Simulation summary

Compound & Symmetry & Method & Result \\
\hline
gadolinium bismuth gold oxide GdBi$_2$AuO$_6$ & P2/m & r2SCAN & mean atomic volume 15.1 Å^3/atom \\
lithium chromium vanadium oxide LiCr$_2$VO$_6$ & R3 & PBE & formation enthalpy -2.12 eV atom⁻¹ \\
thulium aluminum silicide Tm$_5$Al$_2$Si & Cmcm & r2SCAN & D$_{calc}$ 7.73 g/cm³; decomposition energy ΔE$_d$ (compound minus competing phases) 32 meV atom⁻¹; density of states at the Fermi level 0.84 per eV per atom \\
thallium vanadium bromide Tl$_2$VBr$_5$ & Cmcm & r²SCAN+U+rVV10 & net spin moment 0.00 μ_B/atom \\
mercury tin fluoride Hg$_3$SnF$_6$ & C2/m & r2SCAN & mean atomic volume 17.8 Å^3/atom \\
NaGdIn2Br6 & C2 & r2SCAN & D$_{calc}$ 3.86 g/cm³; decomposition energy ΔE$_d$ (compound minus competing phases) 22 meV atom⁻¹; cohesion energy 3.28 eV atom⁻¹ \\
ScHfCo2 & Fm-3m & r2SCAN & D$_{calc}$ 9.08 g/cm³; decomposition energy ΔE$_d$ (compound minus competing phases) 7 meV atom⁻¹; cohesion energy 5.34 eV atom⁻¹; density of states at the Fermi level 0.36 per eV per atom \\
La$_6$N$_2$TeI$_2$ & C2/m & r²SCAN+rVV10 & net spin moment 0.00 μ_B/atom \\